Simulation summary

monoclinic ZrO2 [P21/c], Sr on Zr's site next to Ta on Zr's site, charge -2, spin 1/2, about C1 symmetry, nucleus: O with 3 Zr at 2.07 to 2.36 Å and 1 Ta at 2.27 Å, 2.27 Å from the atom with the most spin by HSE06 => ¹⁷O HFC principal value Aii (lowest in magnitude) 2.12 MHz, ¹⁷O principal hyperfine coupling constant (middle by magnitude) 4.25 MHz, ¹⁷O principal hyperfine coupling constant (largest in magnitude) -6.99 MHz, core-polarisation term of the isotropic ¹⁷O HFCC 1.08 MHz
sapphire (Al2O3), Ru_{i}, charge -1, spin 1/2, about C1 symmetry, nucleus: O with 3 Al at 1.80 to 1.97 Å, 2.77 Å from the atom with the most spin by HSE06 (remark: this charge is never the stable one) => ¹⁷O HFC principal value Aii (lowest in magnitude) -76.1 MHz, ¹⁷O principal hyperfine coupling constant (middle by magnitude) -76.3 MHz, ¹⁷O principal hyperfine coupling constant (largest in magnitude) -99.6 MHz, core-polarisation term of the isotropic ¹⁷O HFCC 4.88 MHz
B1 MgO, H_{i}–Ga_{Mg} center, charge -1, spin 1/2, about C3v symmetry, nucleus: O with 6 Mg at 2.03 to 2.19 Å and 1 H at 2.09 Å, 3.7 Å from the atom with the most spin by HSE06 (remark: this charge is never the stable one) => ¹⁷O HFC principal value Aii (lowest in magnitude) -18.4 MHz, ¹⁷O principal hyperfine coupling constant (middle by magnitude) -18.4 MHz, ¹⁷O principal hyperfine coupling constant (largest in magnitude) -30.0 MHz, core-polarisation term of the isotropic ¹⁷O HFCC 2.88 MHz
HfZrO4 [Pc], C on O's site next to La on Zr's site, polar orthorhombic phase, Hf and Zr in alternate (001) planes, charge 0, spin 1/2, on the O site with 1 Hf and 2 Zr at a mean 2.11 Å, about C1 symmetry, nucleus: O with 2 Hf at 2.15 to 2.18 Å and 2 Zr at 2.15 to 2.36 Å, 2.55 Å from the atom with the most spin by HSE06 => ¹⁷O HFC principal value Aii (lowest in magnitude) -13.8 MHz, ¹⁷O principal hyperfine coupling constant (middle by magnitude) -14.0 MHz, ¹⁷O principal hyperfine coupling constant (largest in magnitude) -28.9 MHz, core-polarisation term of the isotropic ¹⁷O HFCC 3.77 MHz